{"compound": "clean (10-10) surface of AlN", "system": "surface Al atom (bonded to 3 N, and to As of the adsorbate; 0.1 Å below the adsorbate-free surface's top heavy atom) beside intact adsorbed AsH3, at a coverage of 1.08/nm²", "method": "PBEsol ΔSCF on r2SCAN+rVV10 geometries", "remark": "its lab check passed, but had no case like this; at best metastable, as a reacted form is lower", "EB(Al 2p3/2) − EB(substrate Al 2p3/2) [eV]": 0.43}